Computed values

formula; case; method; remark; result
NH2/NH-terminated amorphous Si3N4 (4.3 NH2/nm², 4.3 NH/nm²); "reaction N-H* + CCTBA → N-Co2(CO)6(C6H10·H)* (with further changes of bonds; CCTBA = dicobalt hexacarbonyl tert-butylacetylene), 1.16 nm² cell"; r2SCAN+rVV10; "this method missed its lab check on barriers; a higher saddle may lie on the way; a lower path may exist; a lower, reacted state exists; its edge-sharing tetrahedra may be unusually reactive; one patch of a glass that a learned potential made; the slab has a lower form"; activation barrier (from the adsorbed state) 2.37 eV
amorphous HfO2 with 6.7 OH per 100 Å² of surface; "tetraisopropoxohafnium adsorbed on a full inhibitor layer of bis(dimethylamino)dimethylsilane (bound by SiMe2(NMe2)2 + H* → SiC4H12N* + C2H7N; 1.7 per nm²), 1.19 nm² cell"; optB88-vdW//r2SCAN+rVV10; "not checked against measurements; crowded by its periodic images; one patch of a glass that a learned potential made"; molecular adsorption energy (negative if bound) -1.40 eV
bare platinum(111); "reaction MoCl5 → MoCl4* + Cl* at a full inhibitor layer of butanethiol (bound by BuSH → C4H9S* + ½ H2; 5.4 per nm²), less one molecule per cell,, 1.67 nm² cell"; rev-vdW-DF2//r2SCAN+rVV10; "not checked against measurements; from a constrained structure, not a true saddle; the inhibitors move aside, over an unknown barrier"; "transition-state energy (relative to the separated reactants) -0.54 eV; activation barrier (from the adsorbed state) 0.71 eV; shift of the transition-state energy by the inhibitor (inhibited less uninhibited surface, each at its best site) 1.82 eV"
Ge(100)-2×1:H, with a single H on every dimer atom; reaction Ge-H* + SiCl4 → Ge-Cl* + SiHCl3, 1.28 nm² cell, gas at 10 Pa; transition-state theory on rev-vdW-DF2//r2SCAN+rVV10; this method missed its lab check on sticking probabilities; "Arrhenius activation energy of the reaction from the adsorbed state (250 °C) 1.32 eV; log10 of the rate constant of the reaction from the adsorbed state in s⁻¹ (250 °C) -0.5; log10 of the reverse rate constant in s⁻¹ (250 °C) -0.7; log10 of the reaction probability per collision (250 °C) -14.5"
bare Ru(10-10); "bis(ethylcyclopentadienyl)ruthenium adsorbed on a full inhibitor layer of (dimethylamino)trimethylsilane (bound by SiMe3(NMe2) → SiC5H14N* + ½ H2; 2.2 per nm²), 0.92 nm² cell"; transition-state theory on rev-vdW-DF2//r2SCAN+rVV10; "not checked against measurements; its electronic state is in doubt; r2SCAN+rVV10's magnetism here may be an artefact; with estimated vibrations"; "Arrhenius activation energy of molecular desorption (250 °C) 0.85 eV; log10 of the rate constant of molecular desorption in s⁻¹ (150 °C) 8.1; log10 of the rate constant of molecular desorption in s⁻¹ (250 °C) 10.0; log10 of the rate constant of molecular desorption in s⁻¹ (350 °C) 11.3"
bare copper(100); "reaction [C4H9S]* + MoCl5 → Cl* + [C4H9S]MoCl4 at a full inhibitor layer of butanethiol (bound by BuSH → C4H9S* + ½ H2; 5.9 per nm²), 1.01 nm² cell"; rev-vdW-DF2//r2SCAN+rVV10; "not checked against measurements; includes a rearrangement of the surface; other bonds change too"; reaction energy (from the separated reactants to the adsorbed products) -0.24 eV
(0001) face of 4H-SiC with a single hydrogen atom on every outermost silicon; reaction Si-H* + Hf(MeCp)2Me(OMe) → Si-Hf(MeCp)2(OMe)* + CH4 (Hf(MeCp)2Me(OMe) = methoxo(methyl)bis(methylcyclopentadienyl)hafnium), 0.98 nm² cell; HSE06-D3(BJ)//r2SCAN+rVV10; "r2SCAN+rVV10 missed its lab check on barriers; a lower path may exist; on the hexagonally stacked one of this polytype's two terraces"; "activation barrier (from the adsorbed state) 2.35 eV; transition-state energy (relative to the separated reactants) 1.53 eV"
bare W(110); "reaction [C5H7O2]* + WF6 → F* + [C5H7O2]WF5* at a full inhibitor layer of acetylacetone (enol) (bound by Hacac → C5H7O2* + ½ H2; 2.7 per nm²), 1.48 nm² cell, gas at 10 Pa"; transition-state theory on optB88-vdW//r2SCAN+rVV10; "not checked against measurements; with estimated vibrations"; log10 of the reverse rate constant in s⁻¹ (400 °C) 4.9
amorphous SiO2 with 4.1 OH per nm²; "reaction [C7H5O2]* + MoCl5 → Cl* + [C7H5O2]MoCl4 at a full inhibitor layer of benzoic acid (bound by PhCOOH + OH* → C7H5O2* + H2O; 3.4 per nm²), less one molecule per cell,, 1.45 nm² cell"; r2SCAN+rVV10; "one patch of a glass that a learned potential made; the slab has a lower form"; "Bader charge of the reacting Si atom at the transition state 3.28 e; Bader charge of the reacting O atom at the transition state -1.26 e; Bader charge of the reacting Mo atom at the transition state 2.17 e; Bader charge of the reacting Cl atom at the transition state -0.59 e"
clean c-TaN(100), distorted; "reaction [C4H9O3P]H* + MoCl5 → [C4H9O3P]MoCl4* + HCl at a full inhibitor layer of butylphosphonic acid (bound by BuPO3H2 → PC4H10O3* + ½ H2; 5.2 per nm²), 1.54 nm² cell"; r2SCAN+rVV10; "not checked against measurements; the ideal slab's distortion is peculiar to this cell"; "transition-state energy (relative to the separated reactants) 0.46 eV; reaction energy (from the separated reactants to the adsorbed products) 0.44 eV; reaction energy (from the separated reactants to the separated products) -0.32 eV"
TiN(111), with a full layer of O in the places of the next N, and H on one O in three; reaction Mo(PhEt)2 → Mo(PhEt)* + PhEt (Mo(PhEt)2 = bis(ethylbenzene)molybdenum), 1.62 nm² cell; RPBE//r2SCAN+rVV10; "r2SCAN+rVV10 missed its lab check on barriers; from a constrained structure, not a true saddle; its electronic state is in doubt"; "activation barrier (from the adsorbed state) 3.85 eV; transition-state energy (relative to the separated reactants) 4.16 eV"
GaN(0001) surface terminated by OH on three quarters of the top Ga and by H2O on the remaining quarter; MoO2Cl2 adsorbed, 1.05 nm² cell, gas at 10 Pa; transition-state theory on optB88-vdW//r2SCAN+rVV10; "not checked against measurements; includes a rearrangement of the surface; the polar slab has an unscreened field; the slab has a lower form"; log10 of the equilibrium fractional coverage by the intact molecule, ignoring reactions (250 °C) -3.4